DFT results

r²SCAN run on NaAgTl₂S₂Se₂ (C2) finished: volume = 28.5 Å³/atom